Calculations on Fe4CoNi (P2/m, #10) with r2SCAN meta-GGA yield a magnetic moment of 2.36 μB per atom.